{"compound": "Rb4Au7Sn2", "space_group": "R-3m", "method": "LAK", "remark": "doubtful: it includes the strain energy of another functional's geometry", "formation energy per atom [eV atom⁻¹]": -0.49}
{"compound": "W2S3Se", "space_group": "P3m1", "system": "Bi substituting for W (next to 3 S and 3 Se), 1 in 8", "method": "PBE+D3(BJ)", "lattice parameter a [angstrom]": 3.277, "cell length c [angstrom]": 12.20, "⟨dNN⟩ (dopant site, 6-fold coordination) [angstrom]": 2.690, "volumetric strain based on volume per atom [%]": 5.115}
{"compound": "HfSiS", "space_group": "P4/nmm", "method": "PET-MAD-S 1.6+D3(BJ) (machine-learned potential)", "max. Γ phonon freq. (computed cell) [cm⁻¹]": 406.7}
{"compound": "SnCuAg2", "space_group": "Pmn2_1", "method": "PET-OMat-S (machine-learned potential)", "Hill shear modulus [GPa]": 18.75, "VRH-averaged elastic modulus E [GPa]": 52.23, "ν (Hill average)": 0.393, "longitudinal sound speed in the polycrystalline material [km s⁻¹]": 3.385, "polycrystalline shear wave velocity [km s⁻¹]": 1.422, "Debye temperature (elastic) [K]": 183.3}